Simulation summary

AuAg5Zn6 in Cmmm / r2SCAN+SOC / density of states N(E) averaged over approximately E<sub>F</sub> ± 0.4 eV 0.233 states/eV per atom
Ca<sub>5</sub>Pd<sub>4</sub>Ag in P4/mmm, #123, (101) surface plane, 6.9-Å-thick slab / r2SCAN+SOC / work function Φ 3.2 eV
TaCl3Br in Immm, neutral Br interstitial, 30-atom cell / vdW-DF-C09 / total magnetic moment per cell 1 μB / maximum site-projected spin moment 0.384 μB
Sn3Ge2Si3 in Pmm2, neutral Sn-on-Ge antisite (site 1 of 2), 32-atom cell, from the pure elements / r²SCAN / formation energy 0.1 eV
Hf5In in P4/mmm, neutral He interstitial, 24-atom cell, In-rich / vdW-DF3-opt2 (remark: doubtful: it includes the strain energy of another functional's geometry) / formation energy 2.3 eV
UBiTe in P4/nmm, #129, (001) surface plane, 8.9-Å-thick slab / r²SCAN / density of states N(E) averaged over approximately E<sub>F</sub> ± 0.2 eV 0.921 states/eV per atom / spin polarisation near the Fermi level 78.51 % / maximum site-projected spin moment 2.705 μB
ordered In<sub>0.6</sub>Ga<sub>0.4</sub>Te in C2/m, #12, Sb substitutional on In (site 1 of 2), dopant: Sb, 16.7% / r²SCAN / unit-cell edge length a 14.23 Å / unit-cell parameter b 4.336 Å / cell length c 10.63 Å / mean dopant–neighbour distance over the 6 closest atoms 3.092 Å / per-atom volume change ΔV/V<sub>0</sub> 0.970 %
Mg<sub>4</sub>Pt<sub>2</sub>PdAu in R-3m, #166 / EAM (force field) / elastic tensor component C<sub>11</sub> 204.0 GPa / elastic tensor component C<sub>12</sub> 97.06 GPa / elastic tensor component C<sub>13</sub> 66.37 GPa / elastic tensor component C<sub>33</sub> 235.7 GPa / elastic tensor component C<sub>44</sub> 23.99 GPa
HfTe2 in P63mc, Ta substituting for Hf, 1 in 8 / HSE06+D3(BJ) (remark: doubtful) / substitutional energy 1.9 eV
ordered In<sub>0.8</sub>Al<sub>0.2</sub>P<sub>0.8</sub>Sb<sub>0.2</sub> in Cm, #8, (11-20) surface plane, 8.4-Å-thick slab / HLE17 / IP 6.1 eV
ReSe₈W₃ in Imm2, orthorhombic / optPBE-vdW / density of states N(E) averaged over approximately E<sub>F</sub> ± 0.4 eV 0.215 states/eV per atom
Ti<sub>4</sub>C<sub>2</sub>SbP in P-6m2, #187, neutral vacant P site, 32-site supercell, all Δμ = 0 relative to the elemental phases / GGA-PBEsol / formation energy 2.8 eV
CaCu<sub>4</sub>Zn<sub>4</sub> in I4/m, #87 / HSE (remark: doubtful: it includes the strain energy of another functional's geometry) / heat of formation -0.1 eV per atom
ordered Cs<sub>0.5</sub>K<sub>0.5</sub>InI<sub>2</sub> in P2/m, #10, neutral vacant In site (site 1 of 2), 32-atom supercell / DD-RSH-CAM (remark: doubtful: the run may have ended in a false, metastable or unconverged electronic or spin state) / calculated gap between the highest occupied and lowest unoccupied levels 0.000 eV
BaSrNiF6 in P3m1 / SCAN+rVV10 / maximum site-projected spin moment 1.746 μB
LaSc5Zn4 in P4/mmm, (101) surface, 13.1 Å film / HSE / work function Φ 3.6 eV
Ir<sub>2</sub>ZnGa in P4/mmm, #123 / r²SCAN / unit-cell edge length a 3.009 Å / cell length c 6.022 Å
HfMn<sub>6</sub>Ge<sub>6</sub> in P6/mmm, #191, neutral Mn antisite on the Ge site (site 1 of 3), 39-site supercell, all Δμ = 0 relative to the elemental phases / MACE-MPA-0 (machine-learned potential) / formation energy 0.9 eV
HgTl<sub>4</sub>S<sub>2</sub> in P-1, #2 / PET-MAD-S 1.6+D3(BJ) (machine-learned potential) / cell volume per atom 32 Å³ per atom
TlNbOF<sub>4</sub> in C2, #5, Ge substitutional on Nb, 1 out of 4 / GW (G₀W₀@r2SCAN) / calculated gap between the highest occupied and lowest unoccupied levels 4.347 eV
MgScZn3 in Cmcm, (001) surface, 4.3 Å film / HSE / work function Φ 3.9 eV
RbNaMgO<sub>2</sub> in C2/c, #15 / SevenNet-l3i5 (machine-learned potential) (remark: without LO-TO splitting) / ω<sub>max</sub>(Γ) 537 1/cm
Zr2Pt2Te3Se5 in Pm / MS0 / density of states N(E) averaged over approximately E<sub>F</sub> ± 0.4 eV 0.189 states/eV per atom
ordered Mg<sub>2</sub>Si<sub>0.5</sub>Ge<sub>0.5</sub>O<sub>4</sub> in P3m1, #156 / GGA-PBEsol / isotropic aggregate V<sub>P</sub> 7.489 km s⁻¹ / S-wave velocity of the polycrystalline material 4.237 km s⁻¹ / Debye temperature Θ<sub>D</sub> from the average sound velocity 635.4 K